First-principles data

| Crystal | Space group | Method | Result |
|---|---|---|---|
| Co4AsP3 | Pm, no. 6 | r²SCAN + spin-orbit coupling | magnetic anisotropy constant 0.022 MJ/m³; magnetic anisotropy energy 0.0032 meV per magnetic atom |
| TlGdP2O8 | I-4m2, no. 119 | r²SCAN + spin-orbit coupling | magnetic anisotropy constant 0.018 MJ/m³; magnetic anisotropy energy 0.017 meV per magnetic atom |
| PtNi2Fe | P4/mmm, no. 123 | r²SCAN + spin-orbit coupling | magnetic anisotropy constant 1.81 MJ/m³; magnetic anisotropy energy 0.18 meV per magnetic atom; magnetic anisotropy field 3.6 T; magnetic hardness parameter 1.21; bound on the energy product 311 kJ/m³ |
| FeMnScB2 | I-4m2, no. 119 | r²SCAN + spin-orbit coupling | magnetic anisotropy constant 0.83 MJ/m³; magnetic anisotropy energy 0.14 meV per magnetic atom |
| Ni3VTi4 | P4/mmm, no. 123 | r²SCAN + spin-orbit coupling | magnetic anisotropy constant 0.023 MJ/m³; magnetic anisotropy energy 0.0079 meV per magnetic atom |
| CoMnScB2 | I-4m2, no. 119 | r²SCAN + spin-orbit coupling | magnetic anisotropy constant 1.47 MJ/m³; magnetic anisotropy energy 0.24 meV per magnetic atom |
| Ru3MnHf4 | Pmmm, no. 47 | r²SCAN + spin-orbit coupling | magnetic anisotropy constant 0.0062 MJ/m³; magnetic anisotropy energy 0.0051 meV per magnetic atom |
| ZnPd12Ni3 | P4/mmm, no. 123 | r²SCAN + spin-orbit coupling | magnetic anisotropy constant -0.019 MJ/m³; magnetic anisotropy energy -0.0091 meV per magnetic atom |